{"formula": "CdMg4O5", "sg": "I-4m2", "xc": "HSE", "calculated electronic band gap [eV]": 3.34}
{"formula": "beta-Ge3N4", "sg": "P63/m, no. 176", "case": "at 15 GPa", "xc": "HSE", "calculated electronic band gap [eV]": 4.56}
{"formula": "Cu2Al", "sg": "C2/m", "case": "on the lattice of Ag2Al", "xc": "PBEsol+D3", "calculated electronic band gap [eV]": 0.00}
{"formula": "molybdenum tantalum tin selenide MoTaSnSe6", "sg": "P3m1, no. 156", "xc": "HSE", "calculated electronic band gap [eV]": 0.00}
{"formula": "scandium aluminum nitride Sc2AlN3", "sg": "Immm, no. 71", "xc": "PBEsol0", "calculated electronic band gap [eV]": 2.11}
{"formula": "Li2Na2Cl3Br", "sg": "P4/mmm, no. 123", "xc": "DD-RSH-CAM", "calculated electronic band gap [eV]": 8.51}
{"formula": "silver niobium oxide AgNbO3", "sg": "R-3c, no. 167", "xc": "vdW-DF2", "calculated electronic band gap [eV]": 1.20, "measured": "AgNbO3 (phase not stated): band gap 2.86 eV"}
{"formula": "cadmium oxide CdO", "sg": "R3m, no. 160", "case": "uniaxially strained by +1% along [0001]", "xc": "HSE", "calculated electronic band gap [eV]": 1.06, "measured": "unstrained CdO (phase not stated): band gap 0.84 eV (low-temperature data where available)"}
{"formula": "ZrTiCo6Al4 intermetallic", "sg": "I4/mmm, no. 139", "xc": "optB88-vdW", "calculated electronic band gap [eV]": 0.00}
{"formula": "gamma-CuTi", "sg": "P4/nmm, no. 129", "case": "-3% (110) biaxial strain", "xc": "HSE", "calculated electronic band gap [eV]": 0.00}
{"formula": "Al4NP2As", "sg": "Pm, no. 6", "xc": "r²SCAN", "calculated electronic band gap [eV]": 0.22}
{"formula": "ZrRhAl2 intermetallic", "sg": "P4/mmm, no. 123", "xc": "optB88-vdW", "calculated electronic band gap [eV]": 0.00}
{"formula": "lead mercury zinc telluride PbHg3ZnTe5", "sg": "R3m, no. 160", "case": "in the unit cell of CdHg3ZnTe5", "xc": "PBE0", "calculated electronic band gap [eV]": 1.28}
{"formula": "NaSbSe2", "sg": "R-3m, no. 166", "case": "-1.5% (11-20) biaxial strain", "xc": "r²SCAN", "calculated electronic band gap [eV]": 0.84, "measured": "unstrained NaSbSe2 (Fm-3m): band gap 1.3 eV (298 K, approximate)"}
{"formula": "tin sulfide SnS2", "sg": "Fd-3m, no. 227", "case": "strained +1.8% in shear between [001] and [110]", "xc": "HSE", "calculated electronic band gap [eV]": 2.04, "measured": "unstrained SnS2 (P-3m1): band gap 2.2 eV (298 K, direct)"}
{"formula": "Ba2SrBr5Cl", "sg": "Cm, no. 8", "xc": "GGA-PBEsol", "calculated electronic band gap [eV]": 4.45}